Computed values

At the HSE06 level, Co2Si-type Sr2Ge shows a computed minimum direct energy gap of 0.81 eV.
As measured, YMnO3 (hexagonal, P63cm) has an optical gap of 1.28 eV (single crystal, 298 K, absorption edge). According to HSE06, orthorhombic YMnO3 in Pnma has a computed minimum direct energy gap of 2.89 eV and a bandgap calculated with spin–orbit coupling (SOC) of 2.72 eV.
Measurements on InLiTe2 (I-42d) find a band gap of 1.5 eV (tetragonal, direct). At the HSE06 level, chalcopyrite InLiTe2 shows a computed minimum direct energy gap of 2.26 eV.
At the HSE06 level, Cs2GeF6 in Fm-3m, #225 shows a computed minimum direct energy gap of 8.75 eV.